L12 Pd3Ti, (111) in-plane biaxial strain of +1.5%, no out-of-plane cell relaxation by HISS → avg. Fermi velocity vF 3.174 10⁵ m/s, energy difference ΔE with respect to the unstrained lattice 9.441 meV atom⁻¹, mean in-plane stress σ∥ (positive = tensile) 6.585 GPa
monoclinic YBS3 (C2/m, #12) by HSE06 → minimum first-shell distance around Y 2.773 Å, d_max from Y to its first coordination shell 3.033 Å
orthorhombic Al6Ir2CoTi3 (Cmmm, #65) by PBEsol (remark: doubtful: it relaxed to a cell whose proportions differ from the given one's by over 8%) → average volume per atom 14.3 Å^3/atom
tetragonal AgTaSc (P4/nmm, #129) by SCAN → formation enthalpy -0.14 eV/atom
HfTi2ZrN4 (P3m1) by MACE-MPA-0 (machine-learned potential) → elastic modulus C44 119.5 GPa, Hill-averaged Poisson ratio 0.245, isotropic aggregate VP 7.476 km s⁻¹, aggregate shear-wave velocity VS 4.343 km s⁻¹, Debye temperature ΘD from the average sound velocity 650.6 K
orthorhombic GaAl2Zn3Y3La3 (Imm2, #44) by PBEsol → formation enthalpy -0.38 eV/atom
tetragonal PdPt6Ti (P4/mmm, #123), under an applied pressure of 10 GPa by PBEsol → calculated band gap Eg 0.00 eV
monoclinic Zn2Sn3SeSTe3 (Cm, #8) by TM (remark: doubtful: it includes the strain energy of another functional's geometry) → formation enthalpy -0.29 eV/atom